DFT results

amorphous phase of InGaZnO$_4$ (3 K/ps quench), O atom (bonded to 3 In and 1 Ga; 3.50 Å from the defect) at interstitial H (charge -1; as a hydroxyl; nearest metals Ga at 2.5 Å, Zn at 2.5 Å, In at 2.6 Å, In at 2.6 Å and Zn at 3.3 Å); r²SCAN (remark: not checked against measurements; a learned potential made the glass; it may ionize in a larger cell; metals trap two of the electrons, and in HSE06 such forms are almost never as stable as charge +1; without the cell's charged background, about 0.2 eV higher per unit of positive charge; with the core hole its sign may differ); O 1s binding energy shift without final-state effects, relative to the O average in the defect-free film 0.28 eV; initial-state O 1s core-level binding energy shift relative to the same atom in the defect-free structure -0.01 eV